DFT results

Crystal, System, Theory, Remark, ¹⁷O QCC (C_Q) [MHz]
"a-InGaZnO₄ (low density, 4.75 g/cc)", "O atom (bonded to 2 In and 1 Zn; 2.85 Å from the defect) at an O vacancy (charge 0; the missing O was bonded to 1 In and 2 Zn; nearest metals In at 2.0 Å, Zn at 2.2 Å, Zn at 2.6 Å, Ga at 3.1 Å and Ga at 3.3 Å)", HSE06 on r2SCAN geometries, such values missed their lab check; a learned potential made the glass; includes a lasting rearrangement of the glass, 5.10